Computed values

Task: estimate the HSE06 result for an N vacancy with added H and F near the interface of Al2O3 on GaN(0001) (Al2O3/GaN interface 1, gallium-polar (0001) orientation of the GaN, 1.5 Å into the GaN) (remark: one site in one model; the defect moves or rebonds away from this site; includes a wider rearrangement of the stack; its depth differs with its charge; not checked against measurements).
Answer: passivation energy relative to molecular H2 and F2, E_F at GaN mid-gap, negative when exothermic -3.21 eV and passivation reaction energy (negative if exothermic) from HF (Fermi level at mid-gap of GaN) -0.31 eV

Task: estimate the HSE06 result for an O vacancy with added H and F near the a-Al2O3/a-SiO2 interface (0.6 Å into the a-Al2O3 from interface 1) (remark: one site in one model; includes a wider rearrangement of the stack; not checked against measurements).
Answer: passivation reaction energy, atom exchange with H2 and F2 molecules, negative for an exothermic reaction, with the Fermi level at mid-gap of amorphous Al2O3 -5.38 eV and passivation reaction energy (negative if exothermic) from HF, Fermi level at mid-gap of amorphous Al2O3 -2.47 eV